We ran scalar-relativistic MP2 on an isolated pair of neutral Cl and Ca atoms (lowest electronic state found, head-on collision, by centre-of-mass energy) (remark: not checked against measurements) and found that its distance of closest approach (at 3000 eV) is 0.2974 Å.
We ran B2GP-PLYP-D3(BJ)//ωB97X-D3(BJ) on the gas-phase dissociative electron attachment e⁻ + SiCl2(OH) → SiCl2 + OH⁻ (remark: not checked against measurements) and found that its thermochemical threshold energy at 0 K is 1.84 eV.
When the aqueous conversion of [Bi(NH3)4(H2O)4]³⁺ (distorted dodecahedral, singlet) to [Bi(NH3)4(H2O)3]³⁺ (pentagonal bipyramidal, singlet) (water in the balanced reaction taken as liquid) is calculated with ωB97M-V/SMD//B3LYP-D4 with no outer waters (remark: not checked against measurements), the standard Gibbs energy change at 25 °C is -3.0 kJ/mol.
When the gas-phase dissociative electron attachment e⁻ + Ag(CNMe) → Ag + CNMe⁻ (as loosely held pieces) (CNMe: methyl isocyanide) is calculated with ωB97M-V//ωB97X-D3(BJ) (remark: not checked against measurements), the thermochemical threshold energy at 0 K is 0.47 eV.